Q: What does r²SCAN+rVV10 give for the etch step (*O)2Si(OH)2 + H2O(g) + H2O(g) → (*O)Si(OH)3 + *OH + H2O(g) (H2O breaking the Si-O back bond, with a second H2O as the proton's relay; once the site has reacted with 1 H2O) on amorphous SiO2 surface with 1.4 free OH/nm² (at the Si atom initially coordinated to four O atoms at 1.61, 1.62, 1.63 and 1.63 Å, breaking the 1.63 Å bond, 1.45 nm² supercell) (remark: not checked against measurements; one patch of a glass that a learned potential made; one site of one small amorphous model; the surface is metastable, as it has a lower form)?
A: The co-adsorption energy of both molecules before reaction (negative if bound) is -1.40 eV, the reaction energy (from the separated reactants to the separated products) is -0.21 eV, the reaction energy (from the separated reactants to the separated products, at the best site found) is -0.42 eV and the reaction energy (from the separated reactants to the adsorbed products, before desorption) is -0.71 eV.